Simulation summary

HfCo6Si6 (P6/mmm) by DFT (r2SCAN) => C11 390 GPa, C12 103 GPa, C13 127 GPa, C33 530 GPa, C44 129 GPa
ZnNiPt2O6 (Cmmm) by r2SCAN+U => C44 22.4 GPa, C55 64.8 GPa, C66 110 GPa
La2O2(O2) (C2/m) by DFT (r2SCAN) => C46 10.2 GPa
Cs2SiH5F (I4mm) by DFT (r2SCAN) => C11 31.7 GPa, C12 12.7 GPa, C13 11.6 GPa, C33 24.1 GPa, C44 7.9 GPa, C66 7.6 GPa
InAlS2 (C2/m) by r2SCAN+rVV10 => C44 11.3 GPa, C55 26.9 GPa, C66 9.3 GPa, C15 -13.6 GPa, C25 -3.5 GPa, C35 -15.1 GPa
RbCl3 (Pnma) by r2SCAN+rVV10 => C44 3.8 GPa, C55 8.3 GPa, C66 6.4 GPa
Y4Pd3Cu (Pmm2) by DFT (r2SCAN) => C11 104 GPa, C12 70.7 GPa, C13 60.8 GPa, C22 116 GPa, C23 78.4 GPa, C33 122 GPa
C6H7N2NaO6 (P-1) by r2SCAN+rVV10 => C24 -4.0 GPa, C25 -0.8 GPa, C26 4.5 GPa, C34 -9.4 GPa, C35 -2.5 GPa, C36 2.2 GPa
Ca2RhGe2 (C2/m) by DFT (r2SCAN) => C46 0.4 GPa
MgV4O8 (Pm) by r2SCAN+U => C46 -4.6 GPa
Mn2GeSe4 (I-42m) by r2SCAN+rVV10 => C11 44.1 GPa, C12 18.3 GPa, C13 34.0 GPa, C33 53.1 GPa, C44 23.6 GPa, C66 13.5 GPa
Y2Mg3Ni2 (Cmmm) by DFT (r2SCAN) => C11 78.0 GPa, C12 44.5 GPa, C13 54.0 GPa, C22 80.9 GPa, C23 33.0 GPa, C33 80.2 GPa
K2CoCr4O14·2H2O (P-1) by r2SCAN+U => C44 14.5 GPa, C55 13.8 GPa, C66 21.2 GPa, C14 3.3 GPa, C15 3.8 GPa, C16 -0.4 GPa
tetragonal silver iodide (P4/nmm) by r2SCAN+rVV10 => C11 32.3 GPa, C12 11.3 GPa, C13 14.3 GPa, C33 18.8 GPa, C44 9.1 GPa, C66 3.3 GPa
Ti3VRh12 (P4/mmm) by DFT (r2SCAN) => C11 396 GPa, C12 191 GPa, C13 189 GPa, C33 397 GPa, C44 188 GPa, C66 189 GPa
ZnMoF5 (C2/c) by r2SCAN+U (remark: elastically unstable) => C11 113 GPa, C12 25.9 GPa, C13 68.2 GPa, C22 106 GPa, C23 37.2 GPa, C33 113 GPa